DFT results

Crystal; Method; Isotropic part of the ¹³C hyperfine tensor at C1 [MHz]; Nuclear memories per centre; Inhomogeneous dephasing time T2* [µs]
NV⁻ defect with cap-site Si and back-site Si in diamond strained by (0%, 0%, −1%) at 1.15% ¹³C and 4.7% ²⁹Si abundance; VASP (HSE06) and PyCCE; 124; 0.409; 2.17